Simulation summary

At the DFT-PBEsol level, rhombohedral LaGaO3 (space group R-3c) (+2.4% biaxial strain in the (0001) plane) shows an E(ε) − E(0) of 15.01 meV atom⁻¹ and a ⟨σ_∥⟩ (tension positive) of 8.339 GPa.

According to DFT (LDA), Be2SrAs2 (space group P-3m1) has a directionally averaged hole effective mass (harmonic mean) of 0.220 mₑ.

At the v2-sregTM level, Nb2CrFe (space group Fm-3m) shows a density of states within about 0.2 eV of the Fermi energy of 0.566 states/eV per atom.

At the r²SCAN+D3(BJ) level, GeZr2O6 (space group Cm) shows a volume per atom of 12 Å^3/atom.

According to DFT-PBEsol, Cs2KAc3Te6 (space group C2/m) (remark: doubtful) has an average electron effective mass of 0.48 mₑ.

According to DFT-r2SCAN, Co2IrSi3 (space group P4/mmm) has a lowest optical-branch frequency at the BZ center (negative for an imaginary mode) of 81.55 cm^-1.

According to optB88-vdW, TaWMo2Si8 (space group Pmmm) has a volume per atom of 14 Å^3/atom.

According to DFT-r2SCAN, tetragonal silver tetraiodocadmate (space group I-42m) ((100)-plane biaxial strain: +2.4%) has a lattice parameter c of 13.02 Å, a ρ of 5.071 g cm⁻³, a mean distance to the closest neighbouring atom of 2.833 Å, a min. Ag–1NN distance of 2.850 Å, a first-shell Ag bond distance (max.) of 2.857 Å and a lattice strain Δd/d_0 of the (100) planes of -3.274 %.

According to DFT-PBEsol, TaTiNb4Si4 (space group P4/m) has a density of states within about 0.4 eV of the Fermi energy of 0.517 states/eV per atom.

At the PBEsol+SOC level, Sn2C (space group Fm-3m) shows a ΔE_f of 1.3 eV atom⁻¹.

According to DFT-HSE06, SrGeP2 (space group I-42d) has a calculated E_gap of 1.3 eV.

At the DFT (LDA) level, Sc4GeO8 (space group C2/m) (with the lattice vectors of Ga4GeO8) shows a calculated E_g^dir of 3.632 eV.

According to DFT-r2SCAN, ScPt2Zn2Ga2 (space group R-3m) has a density of states within about 0.2 eV of the Fermi energy of 0.350 states/eV per atom.

At the SG4 level, CaAuNiGe2 (space group I-4m2) shows a volume per atom of 18 Å^3/atom.

At the optB86b-vdW level, Hg2Zn2STe3 (space group Pm) (under 2 GPa pressure) shows a volume per atom of 28 Å^3/atom.

At the rVV10 level, ZrW2S5Se (space group Cm) (under 1.5 GPa pressure) shows a volume per atom of 20 Å^3/atom.

At the rVV10 level, beta-gallium monosulfide (space group P63/mmc) (+2% uniaxial strain parallel to [11-20]) shows an E(ε) − E(0) of 2.546 meV atom⁻¹ and a uniaxial stress (tension positive) of 1.819 GPa.

According to PET-OMat-S (machine-learned potential), LiCa2NS (space group P4/mmm) (remark: without LO-TO splitting) has a highest Γ-point phonon frequency of 655 cm^-1.

At the PET-OMAD-S (machine-learned potential) level, RuB (space group P-6m2) shows a volume per atom of 10 Å^3/atom.

According to PET-OMAD-S (machine-learned potential), Rh4Bi4Se3S (space group R3) (+1.6% uniaxial strain parallel to [11-20]) has an E(ε) − E(0) of 2.214 meV atom⁻¹ and a uniaxial stress (tension positive) of 2.169 GPa.

At the DFT-PBEsol level, La2HfN (space group Immm) shows a density of states within about 0.2 eV of the Fermi energy of 0.983 states/eV per atom, an average band velocity magnitude at E_F of 3.013 10⁵ m/s, a VRH shear modulus G of 26.18 GPa, a VRH Young's modulus of 66.51 GPa, an isotropic Poisson ratio (VRH) of 0.271 and an aggregate compressional wave velocity V_P of 3.232 km/s.

At the DFT-PBEsol level, VW2CN2 (space group Amm2) shows a bulk modulus B of 382 GPa.

At the DFT-PBEsol level, KHO (space group P21) (remark: doubtful: it relaxed to a cell whose proportions differ from the given one's by over 8%) shows an average ε_∞ of 2.566 and an orientationally averaged refractive index in the long-wavelength limit of 1.602. Measurements on KHO (P21/m) find a refractive index of 1.492 (at 589 nm, middle principal value).

According to MACE-MPA-0 (machine-learned potential), La2AgCuSi2 (space group P-6m2) has a volume per atom of 23 Å^3/atom.

At the DFT-r2SCAN level, AuSn (space group Cmcm) shows a ρ of 11.84 g cm⁻³, a lattice constant a of 4.072 Å, a lattice parameter b of 10.99 Å and a lattice parameter c of 3.959 Å. In the lab, AuSn (δ, NiAs type, P63/mmc) shows a density of 11.74 g/cm³.

At the HSE06+D3(BJ) level, Bi3SbS3Te3 (space group Pm) shows a ΔE_f of -0.3 eV atom⁻¹.

At the DFT (LDA) level, GaAsSiO (space group P4/nmm) shows a density of states within about 0.2 eV of the Fermi energy of 0.297 states/eV per atom.

According to DFT-r2SCAN, Sc2C (space group P-3m1) (-0.5% biaxial strain in the (0001) plane) has a density of states within about 0.2 eV of the Fermi energy of 0.760 states/eV per atom, an average band velocity magnitude at E_F of 2.218 10⁵ m/s, an E(ε) − E(0) of 0.689 meV atom⁻¹ and a ⟨σ_∥⟩ (tension positive) of -1.286 GPa.

According to DFT-HSE06, BeZnTe2 (space group P-4m2) (+1.5% uniaxial strain parallel to [001]) has a calculated E_g^dir of 2.885 eV.

According to DFT-r2SCAN, ScPt2Ag (space group I4/mmm) has a ρ of 13.69 g cm⁻³, a mean distance to the closest neighbouring atom of 2.831 Å, a lattice constant a of 4.116 Å, a lattice parameter c of 7.777 Å and an average nearest-neighbor distance at the 12-coordinate Ag site of 2.858 Å.

At the DFT-PBEsol level, TaNi2Si3 (space group P-4m2) shows a ΔE_f of -0.4 eV atom⁻¹.

At the DFT (LDA) level, Sn2PbSi5 (space group Cm) (remark: doubtful: the gap is so narrow that the bands may be crossed or inverted) shows a calculated E_g^dir of 0.189 eV.